Crystal; Space group; Method; Result
Sr3PbHf4Ge4O20; C2, No. 5; Boltzmann equation in the hybrid HSE06; "relative coherence contribution to the lattice thermal conductivity at room temperature (BTE, HSE06) 36.31 %; ratio of largest to smallest principal lattice thermal conductivity at room temperature from the phonon Boltzmann equation at the HSE06 level 1.23; smallest principal value of the HSE06 BTE lattice thermal conductivity tensor at room temperature 1.42 W/(m K); mean relative phonon linewidth at room temperature (HSE06) 3.7 %; direction-averaged lattice thermal conductivity κ_lat at room temperature from the HSE06 phonon BTE 1.55 W/(m K)"
Mg3V2O8; R-3m, No. 166; Boltzmann equation in the hybrid HSE06; "relative coherence contribution to the lattice thermal conductivity at room temperature (BTE, HSE06) 7.14 %; κL,max/κL,min (HSE06, 300 K) 1.3; HSE06 lattice thermal conductivity along the least conductive direction at room temperature 6.52 W/(m K); mean relative phonon linewidth at room temperature (HSE06) 1.9 %; direction-averaged lattice thermal conductivity κ_lat at room temperature from the HSE06 phonon BTE 7.14 W/(m K)"
ScMo2O6; P2_1, No. 4; Boltzmann equation in the hybrid HSE06; "relative coherence contribution to the lattice thermal conductivity at room temperature (BTE, HSE06) 6.57 %; mean relative phonon linewidth at room temperature (HSE06) 1.9 %"
AgGa2Si2AsP4; P1, No. 1; Boltzmann equation in the hybrid HSE06; "relative coherence contribution to the lattice thermal conductivity at room temperature (BTE, HSE06) 0.47 %; ratio of largest to smallest principal lattice thermal conductivity at room temperature from the phonon Boltzmann equation at the HSE06 level 1.14; smallest principal value of the HSE06 BTE lattice thermal conductivity tensor at room temperature 11.69 W/(m K); avg. phonon linewidth/frequency (300 K, BTE, HSE06) 0.68 %; direction-averaged lattice thermal conductivity κ_lat at room temperature from the HSE06 phonon BTE 12.55 W/(m K); orientation-averaged phonon thermal conductivity at room temperature for a crystallite size of 50 nm, calculated with the HSE06 hybrid functional 2.8 W/(m K)"